Computed values

## AgAuNiSn (space group P3m1), at a pressure of 5 GPa
r2SCAN-L results
calculated energy band gap: 0.00 eV

## Pt2Fe5Pd3 (space group P2/m)
r2SCAN results
calculated energy band gap: 0.00 eV

## VS2 (space group P-6m2)
HSE06+D3(BJ) results
remark: doubtful
calculated energy band gap: 0.70 eV

## MoAg4 (space group I4/m)
vdW-DF2 results
calculated energy band gap: 0.00 eV

## B4N2PSb (space group Cm)
r2SCAN-L results
calculated energy band gap: 0.00 eV

## Ag2B2S3Se (space group C2), C2 order with 46% unlike pairs
DD-PBE0 results
remark: doubtful: a label or description may not fit the structure that was computed
calculated energy band gap: 2.60 eV

## LaLiIn5 (space group P4/mmm)
r2SCAN+SOC results
calculated energy band gap: 0.00 eV

## La2TaNbO8 (space group C2), +1.6% (100) biaxial strain, out-of-plane dimension fixed
GW (G0W0@HSE06) results
calculated energy band gap: 6.03 eV

## ZrMo2SnSe8 (space group P2/m), at a pressure of 4 GPa
v2-sregTM results
calculated energy band gap: 0.00 eV

## ZrPt2S6 (space group C2/m)
HSE06+D3 results
calculated energy band gap: 1.86 eV

## AlAsSiS (space group P3m1)
HSE06+D3 results
calculated energy band gap: 1.94 eV

## A-type Y2O3 (space group P-3m1), uniaxial [11-20] strain of -3%, laterally clamped
B3PW91 results
calculated energy band gap: 6.19 eV
measured: unstrained Y2O3 (cubic, Ia-3): band gap = 5.6 eV

## SO2 (space group Aea2), at 0.5 GPa
PBEsol+D3(BJ) results
calculated energy band gap: 2.73 eV

## CrAl3 (space group I4/mmm), ε_[001] = -1%, uniaxial
HSE06 results
remark: not the ground state
calculated energy band gap: 0.00 eV

## β-PbO2 (space group P42/mnm), +1% biaxial strain in the (110) plane
HSE06 results
calculated energy band gap: 0.00 eV
measured: unstrained PbO2 (β, P42/mnm): optical gap = 1.7 eV

## Mo4Ru5Al (space group P4/mmm)
BEEF-vdW results
calculated energy band gap: 0.00 eV